DFT results

## PtV2Si2 [Immm]
GGA-PBEsol results
remark: without LO-TO splitting
highest Γ-point phonon frequency: 542 cm-1

## Ga3Al2P3Sb2 [Imm2]
r2SCAN+D3(BJ) results
remark: without LO-TO splitting
highest Γ-point phonon frequency: 427 cm-1

## Ti2HfGeO8 [Pmmm]
GGA-PBEsol results
remark: without LO-TO splitting
highest Γ-point phonon frequency: 848 cm-1

## SiNbC2 [I41/amd]
PET-OMat-S (machine-learned potential) results
remark: without LO-TO splitting
highest Γ-point phonon frequency: 741 cm-1

## H2AlI5 [P1]
LDA results
remark: without LO-TO splitting
highest Γ-point phonon frequency: 1680 cm-1

## SnAlMn [Pnma], +1.6% biaxial strain in the (001) plane
HSE results
remark: without LO-TO splitting
highest Γ-point phonon frequency: 397 cm-1

## Ca2Ge2PAs3 [C2]
PET-OMAD-S (machine-learned potential) results
remark: without LO-TO splitting
highest Γ-point phonon frequency: 381 cm-1

## NaYSSe [R3m]
GGA-PBEsol results
remark: without LO-TO splitting
highest Γ-point phonon frequency: 258 cm-1

## A15 V3As
r²SCAN results
remark: without LO-TO splitting
highest Γ-point phonon frequency: 295 cm-1

## AuTa [P4/nmm], -1.2% uniaxial strain along [100]
GGA-PBEsol results
remark: without LO-TO splitting
highest Γ-point phonon frequency: 184 cm-1

## TaNbPt2Pd8 [C2/m], +4.5% uniaxial strain along [100]
CHGNet 0.3.0 (machine-learned potential) results
remark: without LO-TO splitting
highest Γ-point phonon frequency: 154 cm-1

## SnRu2Ti [Fm-3m], on the lattice of ZrRu2Sn
optPBE-vdW results
remark: without LO-TO splitting
highest Γ-point phonon frequency: 182 cm-1

## Hg2Cd3S5 [R3m], -2% uniaxial strain along [0001]
r²SCAN results
remark: without LO-TO splitting
highest Γ-point phonon frequency: 295 cm-1

## NbAlSr2O6 [P4/mmm]
GGA-PBEsol results
remark: without LO-TO splitting
highest Γ-point phonon frequency: 756 cm-1

## α-GeTe, +1% uniaxial strain along [1-100]
LDA results
remark: without LO-TO splitting
highest Γ-point phonon frequency: 134 cm-1
measured: unstrained GeTe (rhombohedral, R3m): highest zone-centre phonon = 140 cm⁻¹ (A1 mode, Raman)

## Ga2TeS [P63mc], +1.6% biaxial strain in the (0001) plane
r2SCAN+D3(BJ) results
remark: without LO-TO splitting
highest Γ-point phonon frequency: 303 cm-1